{"compound": "Si (silicon)", "system": "complex formed by Al at a substitutional site and Au at a substitutional site, charge -1, spin 1/2, about Cs symmetry, nucleus: Si with 4 Si at 2.35 to 2.37 Å, 2.36 Å from the atom with the most spin, mean of 2 alike", "method": "HSE06", "net spin on the atom (in its Voronoi cell) [electrons]": 0.038, "net s spin on the atom (in its PAW sphere) [electrons]": 0.002, "net p spin on the atom (in its PAW sphere) [electrons]": 0.009, "net d spin on the atom (in its PAW sphere) [electrons]": 0.003}
{"compound": "4H-silicon carbide", "space_group": "P63mc", "system": "complex formed by a B-for-C substitution and an O-for-C substitution, 4H polytype, charge 0, spin 1/2, on the hexagonal site of C and the quasi-cubic site of C, about Cs symmetry, nucleus: Si with 4 C at 1.86 to 1.89 Å, 2.9 Å from the atom with the most spin, mean of 2 alike", "method": "r²SCAN on HSE06 geometries", "net spin on the atom (in its Voronoi cell) [electrons]": 0.025}
{"compound": "quartz (silica)", "space_group": "P3221", "system": "complex formed by an Al-for-Si substitution and an As-for-Si substitution, charge +1, spin 1/2, about C1 symmetry, nucleus: Al with 4 O at 1.68 to 1.81 Å, part of the defect, 1.81 Å from the atom with the most spin", "method": "PBEsol on HSE06 geometries", "remark": "HSE06, which gave the structure, may spread the hole too far", "net spin on the atom (in its Voronoi cell) [electrons]": -0.008}
{"compound": "beta-silicon nitride", "system": "complex formed by an O-for-N substitution and a N vacancy, charge -1, spin 1/2, on the N site with 3 Si at a mean 1.73 Å and the N site with 3 Si at a mean 1.74 Å, about Cs symmetry, nucleus: Si with 3 N at 1.73 to 1.78 Å and 1 Si at 2.33 Å, 2.33 Å from the atom with the most spin, mean of 2 alike", "method": "HSE06", "net spin on the atom (in its Voronoi cell) [electrons]": 0.040, "net s spin on the atom (in its PAW sphere) [electrons]": -0.004, "net p spin on the atom (in its PAW sphere) [electrons]": -0.003, "net d spin on the atom (in its PAW sphere) [electrons]": 0.007}
{"compound": "ordered Hf0.5Zr0.5O2", "space_group": "Pc", "system": "interstitial N atom, polar orthorhombic phase, Hf and Zr in alternate (001) planes, charge 0, spin 1/2, about C1 symmetry, nucleus: Hf with 6 O at 2.06 to 2.24 Å and 1 N at 2.11 Å, 2.11 Å from the atom with the most spin", "method": "HSE06", "net spin on the atom (in its Voronoi cell) [electrons]": 0.004, "net p spin on the atom (in its PAW sphere) [electrons]": 0.001}
{"compound": "HfO2 (hafnium oxide)", "space_group": "Pca21", "system": "interstitial H atom, charge 0, spin 1/2, about C1 symmetry, nucleus: Hf with 7 O at 2.03 to 2.27 Å, 4.66 Å from the atom with the most spin", "method": "r²SCAN on HSE06 geometries", "remark": "this charge is never the stable one; the electron may be partly the host's own", "net spin on the atom (in its Voronoi cell) [electrons]": 0.007}
{"compound": "monoclinic zirconia", "space_group": "P21/c", "system": "complex formed by an interstitial H atom and an interstitial H atom, charge -1, spin 1/2, about C1 symmetry, nucleus: Zr with 7 O at 2.05 to 2.28 Å, 5.72 Å from the atom with the most spin", "method": "PBEsol on HSE06 geometries", "remark": "this charge is never the stable one", "net spin on the atom (in its Voronoi cell) [electrons]": 0.008}
{"compound": "rutile tin dioxide", "system": "O interstitial, charge +1, spin 1/2, about C1 symmetry, nucleus: Sn with 6 O at 2.06 to 2.07 Å, 4.27 Å from the atom with the most spin", "method": "r²SCAN on HSE06 geometries", "net spin on the atom (in its Voronoi cell) [electrons]": 0.000}
{"compound": "InGaZnO4 (IGZO)", "space_group": "P2/m", "system": "Os-for-Ga substitution, Ga and Zn ordered in rows, charge +2, spin 1/2, about Cs symmetry, nucleus: Os with 5 O at 1.82 to 2.06 Å, part of the defect and with the most spin", "method": "DD-PBE0 on HSE06 geometries", "net spin on the atom (in its Voronoi cell) [electrons]": 0.680}
{"compound": "GaP (gallium phosphide)", "system": "P vacancy, charge -2, spin 1/2, about C2 symmetry, nucleus: P with 4 Ga at 2.34 to 2.39 Å, 4.49 Å from the atom with the most spin, mean of 2 alike", "method": "DD-PBE0 on HSE06 geometries", "remark": "this charge is never the stable one", "net spin on the atom (in its Voronoi cell) [electrons]": 0.026}
{"compound": "cubic diamond (carbon)", "system": "lattice vacancy, charge +1, spin 1/2, about C2v symmetry, nucleus: C with 4 C at 1.53 to 1.55 Å, 2.42 Å from the atom with the most spin, mean of 2 alike", "method": "r²SCAN on HSE06 geometries", "net spin on the atom (in its Voronoi cell) [electrons]": 0.033}
{"compound": "hexagonal lanthanum oxide", "space_group": "P-3m1", "system": "O interstitial, charge -1, spin 1/2, about C2h symmetry, nucleus: La with 8 O at 2.39 to 2.83 Å, 2.69 Å from the atom with the most spin, mean of 2 alike", "method": "r²SCAN on HSE06 geometries", "remark": "this charge is never the stable one", "net spin on the atom (in its Voronoi cell) [electrons]": -0.003}
{"compound": "wurtzite GaN", "space_group": "P63mc", "system": "interstitial Fe, charge +2, spin 2, about Cs symmetry, nucleus: Ga with 4 N at 1.89 to 2.06 Å and 1 Fe at 2.52 Å, 2.52 Å from the atom with the most spin, mean of 2 alike", "method": "HSE06", "net spin on the atom (in its Voronoi cell) [electrons]": -0.002, "net s spin on the atom (in its PAW sphere) [electrons]": -0.003, "net p spin on the atom (in its PAW sphere) [electrons]": -0.007, "net d spin on the atom (in its PAW sphere) [electrons]": 0.007}
{"compound": "Si2N2O", "space_group": "Cmc21", "system": "F on O's site next to a vacancy of N, charge -1, spin 1/2, about C1 symmetry, nucleus: F with 1 Si at 1.68 Å, part of the defect, 1.68 Å from the atom with the most spin", "method": "PBEsol on HSE06 geometries", "net spin on the atom (in its Voronoi cell) [electrons]": 0.019}
{"compound": "zinc-blende Si0.5Ge0.5", "system": "interstitial Fe atom, an ordered alloy, charge 0, spin 1, about Td symmetry, nucleus: Si with 4 Ge at 2.40 Å, 6.05 Å from the atom with the most spin, mean of 12 alike", "method": "HSE06", "net spin on the atom (in its Voronoi cell) [electrons]": -0.001}